r2SCAN+rVV10 gives C6H4CuNO2 (Fdd2) an electric field gradient Vzz at N of -5.77 ×10²¹ V/m², an EFG asymmetry parameter η at the N site of 0.16, a magnitude of CQ(N) of 2.85 MHz, a highest NQR transition frequency for N of 2.25 MHz, an electric field gradient Vzz at Cu of -10.5 ×10²¹ V/m² and an EFG asymmetry parameter η at the Cu site of 0.36.
r2SCAN+rVV10 gives Mo₂Te₃Se (P3m1, no. 156) an electric field gradient Vzz at Se of -9.71 ×10²¹ V/m² and an EFG asymmetry parameter η at the Se site of 0.00.
r2SCAN+rVV10 predicts that CeLiIBr₄ (C2/m, no. 12) has an electric field gradient Vzz at I of -19.0 ×10²¹ V/m², an EFG asymmetry parameter η at the I site of 0.25, a magnitude of CQ(I) of 316 MHz and a highest NQR transition frequency for I of 93.6 MHz.
r2SCAN gives RhHfSc (P4/nmm, no. 129) an electric field gradient Vzz at Sc of 1.24 ×10²¹ V/m², an EFG asymmetry parameter η at the Sc site of 0.00, a magnitude of CQ(Sc) of 6.59 MHz, a highest NQR transition frequency for Sc of 1.41 MHz, an electric field gradient Vzz at Hf of 7.99 ×10²¹ V/m² and an EFG asymmetry parameter η at the Hf site of 0.00.